Q: What does r2SCAN give for Mg3PtGa3 (C2/m)?
A: The wavelength of the dip in R(λ) is 530 nm and the reflectance at the dip is 62 %.

Task: estimate the r2SCAN result for Ca4In3Sn (P4/mmm).
Answer: wavelength of the dip in R(λ) 500 nm and reflectance at the dip 51 %

Task: estimate the r2SCAN+rVV10 result for Y4AsTeSe2 (P2/m).
Answer: wavelength of the dip in R(λ) 550 nm and reflectance at the dip 15 %

Q: What does r2SCAN+rVV10 give for Mg5Bi2 (C2/c)?
A: The wavelength of the dip in R(λ) is 550 nm and the reflectance at the dip is 63 %.

Task: estimate the r2SCAN result for Hf3Fe2Ir (P4/mmm).
Answer: wavelength of the dip in R(λ) 470 nm and reflectance at the dip 46 %

Task: estimate the r2SCAN result for Sr3Zn4Sn4 (Immm).
Answer: wavelength of the dip in R(λ) 560 nm and reflectance at the dip 45 %

Q: What does r2SCAN give for IrGaGe (F-43m)?
A: The wavelength of the dip in R(λ) is 570 nm and the reflectance at the dip is 43 %.

Q: What does r2SCAN give for Fe2CuGe2 (Pmma)?
A: The wavelength of the dip in R(λ) is 700 nm and the reflectance at the dip is 49 %.

Task: estimate the r2SCAN result for HfIn2 (Pnma).
Answer: wavelength of the dip in R(λ) 480 nm and reflectance at the dip 52 %

Task: estimate the r2SCAN result for Hf3PdAl3Ge2 (P-62m).
Answer: wavelength of the dip in R(λ) 460 nm and reflectance at the dip 45 %

Task: estimate the r2SCAN result for Ca2CuSn3 (Pmm2).
Answer: wavelength of the dip in R(λ) 460 nm and reflectance at the dip 47 %

Q: What does r2SCAN give for ScHfNi2Ga4 (Amm2)?
A: The wavelength of the dip in R(λ) is 400 nm and the reflectance at the dip is 44 %.

Task: estimate the r2SCAN result for SmCu2Sn2 (P4/nmm).
Answer: wavelength of the dip in R(λ) 700 nm and reflectance at the dip 51 %

Task: estimate the r2SCAN result for PdAu2O4 (P4/ncc).
Answer: wavelength of the dip in R(λ) 580 nm and reflectance at the dip 31 %

Q: What does r2SCAN give for BaPd4Sn2 (I4/mcm)?
A: The wavelength of the dip in R(λ) is 430 nm and the reflectance at the dip is 35 %.

Q: What does r2SCAN give for Sc2MgRh3 (P-3m1)?
A: The wavelength of the dip in R(λ) is 390 nm and the reflectance at the dip is 33 %.

Task: estimate the r2SCAN result for BaCuAgSn2 (I-4m2).
Answer: wavelength of the dip in R(λ) 390 nm and reflectance at the dip 43 %

Q: What does r2SCAN+rVV10 give for Cu2MgTe3 (P2_1/m)?
A: The wavelength of the dip in R(λ) is 460 nm and the reflectance at the dip is 28 %.

Task: estimate the r2SCAN result for CsCl-type LaZn.
Answer: wavelength of the dip in R(λ) 630 nm and reflectance at the dip 58 %

Q: What does r2SCAN+rVV10 give for Ca2AgBi (P4/mmm)?
A: The wavelength of the dip in R(λ) is 570 nm and the reflectance at the dip is 42 %.

Task: estimate the r2SCAN result for TaAu4 (I4/mmm).
Answer: wavelength of the dip in R(λ) 450 nm and reflectance at the dip 41 %

Q: What does r2SCAN give for shandite-type Ni3Sn2S2 (R-3m)?
A: The wavelength of the dip in R(λ) is 480 nm and the reflectance at the dip is 42 %.

Task: estimate the r2SCAN result for YbMgAu (Pnma).
Answer: wavelength of the dip in R(λ) 610 nm and reflectance at the dip 64 %

Task: estimate the r2SCAN+U result for Cr2O3F (Imma).
Answer: wavelength of the dip in R(λ) 630 nm and reflectance at the dip 11 %